Relaxed structures from a DFT study of Nb on W's site at the 1/2⟨111⟩ edge dislocation in W (Im-3m)

They can include metastable forms and reference structures, such as a clean host or a free molecule. Learned potentials proposed many of the starting structures, and made any amorphous part.

The defect in the dipole's cell (NbW608), relaxed in PBEsol with the first 429 atoms held:
609
Lattice="39.8148 0 0 0.4843 31.2347 -2.5757 0 0 7.7272" pbc="T T T"
W 19.298 15.622 -1.289
W 0.711 15.689 -1.291
W 3.355 15.82 -1.294
W 16.659 15.759 -1.286
W 6.01 15.929 -1.294
W 14.012 15.882 -1.284
W 8.679 15.984 -1.291
W 11.351 15.967 -1.287
W 0.592 20.234 -1.29
W 3.272 20.339 -1.292
W 16.762 20.297 -1.286
W 5.967 20.417 -1.292
W 11.377 20.444 -1.288
W 14.076 20.389 -1.286
W 8.672 20.455 -1.29
W 0.388 24.712 -1.285
W 3.152 24.807 -1.289
W 16.925 24.777 -1.291
W 5.909 24.88 -1.291
W 8.663 24.918 -1.29
W 11.415 24.911 -1.289
W 14.168 24.861 -1.289
W 40.011 29.091 -1.287
W 3.028 29.21 -1.289
W 17.08 29.177 -1.29
W 5.849 29.31 -1.29
W 14.257 29.289 -1.29
W 8.653 29.368 -1.291
W 11.45 29.361 -1.29
W 5.374 9.097 -0.057
W 7.901 9.272 -0.063
W 0.574 0.068 -0.001
W 17.627 0.074 -0.002
W 3.426 0.197 -0.001
W 14.772 0.211 -0.003
W 6.273 0.311 -0.003
W 11.928 0.324 0
W 9.102 0.365 -0.002
W 26.237 4.12 -0.001
W 29.012 4.095 0
W 31.789 4.123 0.001
W 23.455 4.192 0
W 34.573 4.195 0
W 20.657 4.295 0.002
W 37.372 4.295 -0.003
W 0.37 4.408 -0.006
W 17.84 4.415 0.005
W 3.21 4.536 -0.01
W 14.991 4.553 0.006
W 6.105 4.687 -0.01
W 12.079 4.715 -0.001
W 9.093 4.819 0
W 23.569 8.638 -0.002
W 26.292 8.576 -0.002
W 29.019 8.553 -0.001
W 31.748 8.574 0.001
W 34.474 8.634 0.002
W 20.855 8.729 0.001
W 37.193 8.722 -0.002
W 18.154 8.838 0.008
W 39.901 8.827 -0.008
W 2.76 8.949 -0.023
W 15.489 8.968 0.026
W 10.375 9.293 0.041
W 29.024 13.022 -0.001
W 31.713 13.048 0.002
W 23.664 13.137 -0.005
W 26.338 13.055 -0.004
W 34.39 13.124 0.003
W 37.052 13.234 0.002
W 21.007 13.252 -0.003
W 18.364 13.384 -0.001
W 39.701 13.363 0
W 2.523 13.502 -0.004
W 15.731 13.528 0.002
W 5.157 13.643 -0.005
W 7.801 13.742 -0.004
W 13.098 13.666 0.002
W 10.452 13.753 0
W 18.472 17.949 0.001
W 39.592 17.923 -0.003
W 2.43 18.047 -0.005
W 5.097 18.148 -0.005
W 15.82 18.071 0.002
W 7.779 18.21 -0.003
W 10.468 18.217 0
W 13.151 18.166 0.002
W 39.41 22.452 0.003
W 2.308 22.552 -0.002
W 5.031 22.632 -0.004
W 15.933 22.578 -0.001
W 7.758 22.681 -0.003
W 10.486 22.687 -0.001
W 13.212 22.651 0
W 39.164 26.873 0.003
W 2.158 26.983 0
W 16.072 27.02 -0.002
W 4.952 27.076 -0.002
W 7.733 27.134 -0.003
W 10.508 27.145 -0.002
W 13.285 27.104 -0.001
W 38.972 31.217 -0.001
W 12.895 9.13 0.063
W 7.845 6.914 1.249
W 36.509 2.071 1.286
W 19.623 2.152 1.289
W 39.346 2.193 1.285
W 2.385 2.325 1.284
W 16.77 2.29 1.288
W 13.895 2.44 1.286
W 5.261 2.468 1.286
W 8.141 2.579 1.282
W 11.014 2.568 1.288
W 28.098 6.325 1.287
W 30.85 6.332 1.288
W 22.591 6.436 1.289
W 25.346 6.362 1.287
W 33.605 6.383 1.288
W 19.829 6.534 1.292
W 36.365 6.465 1.286
W 17.058 6.646 1.3
W 39.13 6.564 1.281
W 2.091 6.674 1.271
W 4.908 6.789 1.259
W 14.248 6.765 1.31
W 11.331 6.902 1.325
W 25.418 10.831 1.284
W 28.12 10.79 1.286
W 30.826 10.796 1.288
W 33.528 10.847 1.29
W 22.728 10.913 1.284
W 36.219 10.936 1.29
W 20.054 11.022 1.287
W 38.894 11.047 1.287
W 17.401 11.149 1.293
W 1.731 11.175 1.279
W 4.355 11.326 1.27
W 14.775 11.3 1.302
W 6.958 11.479 1.267
W 9.565 11.543 1.288
W 12.173 11.461 1.306
W 36.124 15.464 1.291
W 20.178 15.576 1.285
W 38.766 15.598 1.287
W 1.592 15.734 1.284
W 17.539 15.714 1.289
W 14.896 15.844 1.292
W 4.239 15.86 1.281
W 12.24 15.945 1.29
W 6.899 15.955 1.283
W 9.57 15.986 1.287
W 38.631 20.154 1.289
W 1.483 20.271 1.284
W 17.653 20.261 1.288
W 4.169 20.369 1.283
W 6.868 20.435 1.285
W 12.278 20.431 1.289
W 14.973 20.361 1.29
W 9.574 20.457 1.287
W 1.309 24.746 1.289
W 4.072 24.835 1.286
W 15.086 24.836 1.286
W 6.828 24.898 1.285
W 9.58 24.921 1.286
W 12.332 24.899 1.287
W 1.141 29.131 1.288
W 18.025 29.135 1.285
W 3.97 29.246 1.286
W 6.786 29.336 1.285
W 12.383 29.343 1.285
W 15.196 29.255 1.286
W 9.586 29.374 1.285
W 3.644 8.994 2.544
W 6.228 9.16 2.504
W 8.746 9.3 2.54
W 18.579 0.028 2.575
W 1.525 0.112 2.575
W 4.377 0.238 2.574
W 15.724 0.166 2.573
W 7.218 0.338 2.571
W 12.874 0.291 2.574
W 10.042 0.362 2.574
W 27.163 4.106 2.575
W 29.937 4.099 2.576
W 32.716 4.143 2.576
W 24.384 4.164 2.575
W 35.505 4.226 2.575
W 21.591 4.258 2.577
W 38.308 4.331 2.572
W 1.313 4.449 2.568
W 18.781 4.373 2.579
W 15.946 4.505 2.583
W 4.167 4.583 2.566
W 7.089 4.737 2.574
W 13.058 4.661 2.581
W 10.076 4.81 2.566
W 24.476 8.614 2.573
W 27.2 8.563 2.574
W 29.928 8.555 2.576
W 32.656 8.59 2.577
W 21.758 8.696 2.575
W 35.381 8.661 2.577
W 19.052 8.8 2.581
W 38.098 8.755 2.572
W 0.982 8.865 2.564
W 16.375 8.921 2.593
W 13.754 9.07 2.625
W 11.222 9.255 2.642
W 27.232 13.038 2.573
W 29.921 13.024 2.576
W 24.554 13.105 2.571
W 32.607 13.068 2.578
W 21.891 13.211 2.572
W 35.28 13.158 2.579
W 19.244 13.339 2.574
W 37.936 13.276 2.577
W 0.766 13.408 2.574
W 16.608 13.479 2.577
W 3.401 13.55 2.571
W 13.976 13.623 2.578
W 6.037 13.683 2.571
W 11.336 13.732 2.577
W 8.685 13.758 2.573
W 37.831 17.834 2.575
W 19.353 17.905 2.576
W 0.66 17.966 2.572
W 16.705 18.033 2.577
W 3.317 18.084 2.57
W 14.043 18.138 2.578
W 5.99 18.174 2.571
W 8.675 18.219 2.573
W 11.364 18.205 2.576
W 0.498 22.487 2.577
W 16.838 22.548 2.574
W 3.215 22.581 2.572
W 14.12 22.63 2.576
W 5.939 22.653 2.572
W 8.667 22.688 2.573
W 11.395 22.68 2.575
W 40.102 26.911 2.577
W 3.09 27.016 2.574
W 17.005 26.986 2.572
W 5.88 27.1 2.573
W 8.658 27.144 2.573
W 11.433 27.137 2.574
W 14.212 27.08 2.574
W 37.07 31.13 2.574
W 3.022 6.712 3.841
W 5.87 6.835 3.829
W 5.223 11.382 3.842
W 7.826 11.514 3.846
W 34.625 1.996 3.863
W 20.57 2.109 3.864
W 37.454 2.111 3.861
W 0.48 2.236 3.86
W 17.724 2.243 3.864
W 3.342 2.372 3.86
W 14.856 2.39 3.862
W 6.223 2.512 3.862
W 11.973 2.532 3.86
W 9.099 2.584 3.859
W 26.263 6.345 3.862
W 29.015 6.322 3.863
W 31.768 6.345 3.864
W 23.51 6.408 3.863
W 34.524 6.407 3.863
W 20.75 6.499 3.866
W 37.286 6.497 3.86
W 0.238 6.599 3.854
W 17.984 6.607 3.872
W 15.193 6.724 3.884
W 8.96 6.919 3.85
W 12.319 6.864 3.899
W 26.318 10.813 3.861
W 29.022 10.786 3.862
W 31.728 10.808 3.864
W 23.624 10.882 3.859
W 34.427 10.874 3.866
W 20.943 10.983 3.861
W 37.113 10.971 3.865
W 18.283 11.105 3.866
W 39.78 11.088 3.86
W 2.609 11.222 3.852
W 15.648 11.246 3.874
W 13.041 11.413 3.883
W 10.437 11.53 3.874
W 21.058 15.53 3.86
W 37.005 15.508 3.865
W 39.646 15.643 3.862
W 18.419 15.668 3.863
W 2.473 15.778 3.858
W 15.778 15.802 3.867
W 5.124 15.897 3.857
W 13.127 15.916 3.867
W 7.788 15.974 3.86
W 10.46 15.981 3.864
W 39.518 20.195 3.863
W 2.377 20.306 3.859
W 15.868 20.331 3.865
W 5.068 20.395 3.859
W 7.77 20.447 3.861
W 13.178 20.412 3.865
W 10.476 20.453 3.863
W 2.231 24.778 3.863
W 16.005 24.808 3.861
W 4.99 24.859 3.861
W 7.746 24.911 3.861
W 10.498 24.919 3.862
W 13.25 24.882 3.862
W 39.063 29.049 3.864
W 2.086 29.171 3.863
W 16.137 29.217 3.861
W 4.91 29.28 3.861
W 13.319 29.319 3.861
W 7.72 29.356 3.861
W 10.518 29.371 3.861
W 16.676 0.12 5.149
W 5.325 0.277 5.149
W 13.822 0.253 5.149
W 8.161 0.356 5.148
W 36.438 4.259 5.149
W 39.246 4.369 5.146
W 2.259 4.491 5.142
W 5.133 4.634 5.141
W 11.078 4.768 5.137
W 25.384 8.593 5.149
W 39.001 8.79 5.146
W 1.873 8.905 5.135
W 4.513 9.043 5.108
W 7.064 9.223 5.073
W 28.128 13.027 5.149
W 25.445 13.078 5.147
W 22.777 13.173 5.147
W 20.125 13.295 5.148
W 1.645 13.455 5.149
W 4.278 13.598 5.146
W 6.918 13.717 5.147
W 38.711 17.879 5.149
W 1.544 18.008 5.147
W 4.206 18.118 5.146
W 6.884 18.195 5.147
W 4.122 22.608 5.147
W 6.848 22.669 5.148
W 6.806 27.119 5.148
W 9.583 27.148 5.149
W 15.141 27.052 5.149
W 39.438 0.025 5.15
W 2.475 0.155 5.151
W 10.984 0.347 5.151
W 25.311 4.14 5.151
W 28.088 4.098 5.151
W 30.863 4.108 5.152
W 22.524 4.224 5.152
W 33.644 4.167 5.151
W 19.72 4.334 5.154
W 16.896 4.459 5.158
W 14.028 4.606 5.156
W 8.095 4.783 5.159
W 28.11 8.556 5.15
W 30.838 8.562 5.152
W 33.565 8.611 5.153
W 22.663 8.666 5.15
W 36.287 8.69 5.151
W 19.952 8.763 5.154
W 17.263 8.878 5.163
W 14.616 9.017 5.187
W 12.057 9.2 5.225
W 9.556 9.3 5.156
W 30.817 13.033 5.152
W 33.499 13.094 5.154
W 36.167 13.195 5.154
W 38.819 13.319 5.152
W 17.486 13.431 5.151
W 14.854 13.577 5.154
W 12.218 13.703 5.154
W 9.568 13.762 5.15
W 17.589 17.992 5.153
W 14.932 18.106 5.154
W 9.572 18.221 5.15
W 12.259 18.189 5.153
W 1.403 22.52 5.151
W 15.027 22.606 5.151
W 9.577 22.69 5.15
W 12.304 22.668 5.151
W 1.223 26.947 5.152
W 4.022 27.047 5.15
W 12.358 27.123 5.15
W 38.021 31.173 5.15
W 35.567 2.032 6.438
W 21.515 2.067 6.44
W 18.675 2.197 6.44
W 38.399 2.151 6.436
W 1.431 2.28 6.436
W 15.814 2.339 6.439
W 4.301 2.42 6.437
W 12.933 2.49 6.436
W 7.182 2.55 6.436
W 10.057 2.582 6.439
W 27.181 6.332 6.438
W 29.933 6.325 6.439
W 24.428 6.383 6.439
W 32.686 6.362 6.44
W 35.444 6.435 6.438
W 21.671 6.467 6.441
W 38.208 6.53 6.435
W 1.163 6.636 6.426
W 18.907 6.569 6.446
W 3.961 6.749 6.413
W 6.849 6.882 6.393
W 27.219 10.799 6.437
W 29.924 10.788 6.439
W 32.629 10.825 6.441
W 21.835 10.947 6.436
W 24.52 10.855 6.435
W 35.324 10.903 6.442
W 38.005 11.008 6.439
W 0.849 11.131 6.433
W 19.167 11.063 6.44
W 16.523 11.196 6.447
W 3.483 11.273 6.424
W 6.089 11.435 6.417
W 8.694 11.537 6.429
W 35.241 15.422 6.443
W 37.886 15.553 6.44
W 16.128 6.685 6.456
W 13.293 6.811 6.466
W 10.273 6.922 6.451
W 13.906 11.357 6.457
W 11.304 11.501 6.455
W 27.282 19.726 -1.303
W 29.9 19.699 -1.277
W 32.502 19.815 -1.267
W 24.683 19.881 -1.308
W 22.069 20.046 -1.298
W 35.11 19.973 -1.275
W 37.746 20.111 -1.284
W 19.427 20.181 -1.29
Nb 28.43 24.291 -1.3
W 25.294 24.427 -1.318
W 34.644 24.495 -1.263
W 22.468 24.558 -1.306
W 37.435 24.605 -1.277
W 19.688 24.675 -1.296
W 25.665 28.75 -1.289
W 28.545 28.662 -1.289
W 31.425 28.702 -1.285
W 34.303 28.829 -1.286
W 22.784 28.902 -1.29
W 19.921 29.047 -1.291
W 37.168 28.964 -1.286
W 31.777 24.372 -1.246
W 26.523 22.032 -0.071
W 26.376 17.533 -0.003
W 29.027 17.476 0
W 31.679 17.527 0.003
W 34.317 17.648 0.003
W 23.739 17.663 -0.005
W 21.109 17.811 -0.002
W 36.95 17.788 0.001
W 29.011 21.902 0.018
W 23.971 22.222 -0.037
W 34.073 22.203 0.039
W 36.72 22.337 0.014
W 21.329 22.365 -0.014
W 18.643 22.481 -0.004
W 27.529 26.48 0.017
W 30.53 26.47 -0.003
W 24.571 26.633 -0.007
W 33.481 26.619 0.01
W 21.701 26.784 -0.009
W 36.343 26.753 0.009
W 18.876 26.911 -0.004
W 27.613 30.893 -0.001
W 30.437 30.888 0.002
W 24.776 30.988 0
W 33.274 30.971 0
W 21.921 31.122 0
W 36.122 31.09 -0.001
W 31.51 22.036 0.073
W 25.277 1.924 1.288
W 28.077 1.872 1.288
W 30.875 1.889 1.288
W 22.459 2.026 1.288
W 33.685 1.964 1.288
W 25.468 15.324 1.282
W 28.136 15.259 1.285
W 30.809 15.269 1.29
W 33.473 15.347 1.292
W 22.817 15.44 1.282
W 28.154 19.7 1.28
W 30.769 19.727 1.305
W 25.548 19.821 1.268
W 33.368 19.869 1.307
W 22.943 19.994 1.275
W 35.985 20.022 1.297
W 20.311 20.138 1.283
W 29.737 24.312 1.336
W 26.277 24.376 1.252
W 32.747 24.417 1.32
W 23.402 24.518 1.269
W 35.58 24.531 1.307
W 20.612 24.637 1.277
W 38.359 24.642 1.296
W 17.846 24.745 1.284
W 26.629 28.702 1.285
W 29.507 28.659 1.293
W 32.383 28.74 1.289
W 23.743 28.851 1.286
W 35.261 28.876 1.29
W 20.872 29.001 1.285
W 38.117 29.007 1.29
W 27.362 21.975 2.51
W 24.834 22.167 2.527
W 27.258 17.504 2.573
W 29.912 17.481 2.576
W 24.616 17.614 2.571
W 32.56 17.561 2.579
W 35.195 17.695 2.578
W 21.986 17.763 2.573
W 29.838 21.937 2.622
W 32.356 22.095 2.641
W 22.217 22.321 2.557
W 34.949 22.25 2.603
W 19.543 22.444 2.569
W 37.613 22.376 2.585
W 28.534 26.424 2.579
W 31.534 26.52 2.579
W 25.539 26.578 2.569
W 22.651 26.738 2.567
W 34.44 26.666 2.586
W 37.287 26.794 2.582
W 19.815 26.87 2.57
W 28.555 30.878 2.576
W 31.381 30.91 2.577
W 25.723 30.951 2.575
W 34.222 31.008 2.575
W 22.873 31.076 2.576
W 20.016 31.216 2.575
W 26.413 19.77 3.843
W 23.815 19.94 3.848
W 27.268 24.328 3.806
W 24.345 24.477 3.84
W 26.212 1.899 3.864
W 29.009 1.87 3.864
W 31.81 1.909 3.864
W 23.4 1.989 3.864
W 26.356 15.296 3.859
W 29.027 15.254 3.863
W 31.699 15.288 3.867
W 23.699 15.398 3.858
W 34.358 15.384 3.868
W 29.027 19.692 3.864
W 31.635 19.766 3.883
W 34.237 19.921 3.879
W 21.191 20.093 3.857
W 36.864 20.068 3.87
W 18.541 20.222 3.863
W 30.78 24.34 3.906
W 33.701 24.457 3.89
W 21.537 24.597 3.85
W 36.509 24.568 3.879
W 18.767 24.711 3.857
W 39.282 24.677 3.868
W 27.584 28.673 3.859
W 30.462 28.665 3.87
W 24.704 28.8 3.862
W 33.344 28.784 3.865
W 36.215 28.92 3.866
W 21.826 28.953 3.861
W 18.973 29.091 3.861
W 28.143 17.483 5.15
W 25.495 17.57 5.147
W 22.862 17.713 5.147
W 28.209 21.909 5.103
W 25.698 22.111 5.09
W 23.104 22.273 5.124
W 20.439 22.406 5.142
W 17.741 22.515 5.149
W 29.533 26.455 5.136
W 23.605 26.69 5.142
W 20.756 26.828 5.145
W 17.939 26.949 5.148
W 26.669 30.916 5.149
W 30.796 17.5 5.153
W 33.439 17.603 5.155
W 36.072 17.741 5.153
W 20.231 17.859 5.151
W 30.682 21.981 5.219
W 33.214 22.152 5.202
W 35.833 22.295 5.171
W 38.51 22.414 5.158
W 26.527 26.515 5.15
W 32.509 26.567 5.162
W 35.394 26.71 5.161
W 38.228 26.834 5.156
W 29.495 30.878 5.152
W 32.325 30.935 5.152
W 23.825 31.031 5.152
W 35.172 31.048 5.15
W 20.969 31.169 5.152
W 27.145 1.882 6.439
W 29.942 1.876 6.44
W 32.747 1.935 6.44
W 24.339 1.953 6.439
W 27.245 15.273 6.436
W 29.918 15.257 6.44
W 32.586 15.315 6.444
W 24.582 15.359 6.433
W 21.936 15.484 6.435
